DFT results

Formula & Symmetry & System & Method & Remark & Result \\
\hline
(041) orthorhombic Sc$_{2}$Ni$_{2}$Si$_{3}$ surface & Cmcm & NSP calculation & DFT (r2SCAN) & - & work function φ 3.46 eV \\
Sc4Bi3Se & Cmmm & - & r²SCAN+rVV10 & - & average volume per atom 25.1 Å^3/atom \\
rhombohedral AlSiTe$_{3}$ & R-3 & - & AFQMC on cohesion (against r²SCAN) & - & change in cohesive energy on going from DFT to auxiliary-field QMC 0.10 eV per atom \\
rhombohedral MgTeF$_{6}$ & R-3 & - & hybrid DFT (HSE06) & - & calculated E$_{g}$ (direct) 5.73 eV; calculated band gap with SOC 5.51 eV \\
CsLiZn3O4 & Cm & (20-1) surface & DFT (r2SCAN) & may be polar & surface energy σ 0.41 J m-2 \\
rhombohedral La$_{3}$RhPd & R3 & - & DFT (r2SCAN) & - & average volume per atom 27.3 Å^3/atom \\
(0001) rhombohedral Li$_{8}$TiO$_{6}$ surface & R-3 & - & DFT (r2SCAN) & - & surface energy σ 0.56 J m-2 \\
monoclinic K$_{4}$BaNb$_{5}$O$_{15}$ & C2/m & - & DFT (r2SCAN) & - & bulk elastic modulus 193 GPa \\
cubic SiP$_{4}$Se$_{8}$ & F-43m & - & r²SCAN+rVV10 & - & formation energy from the elements -0.04 eV per atom \\
monoclinic BaSiP$_{2}$ & C2/c & - & hybrid DFT (HSE06) & - & average volume per atom 24.7 Å^3/atom \\
(130) orthorhombic EuPdHg$_{2}$ surface & Cmcm & - & r²SCAN+rVV10 & - & work function φ 3.64 eV \\
(20-21) hexagonal Nb$_{2}$Co$_{3}$Ga surface & P6$_{3}$/mmc & - & DFT (r2SCAN) & - & surface energy σ 2.52 J m-2 \\
tetragonal Zr$_{3}$SiO$_{8}$ & I-42m & - & DFT (r2SCAN) & - & net magnetic moment μ 0.00 Bohr magnetons per atom \\
Ga3AlP4 & I-42m & - & hybrid DFT (HSE06) & - & net magnetic moment μ 0.00 Bohr magnetons per atom \\
Sr2FeAl3O8 & P21 & - & DFT (r2SCAN) & - & net magnetic moment μ 0.00 Bohr magnetons per atom \\
AlSe & R3m & - & hybrid DFT (HSE06) & - & calculated E$_{g}$ (direct) 2.94 eV \\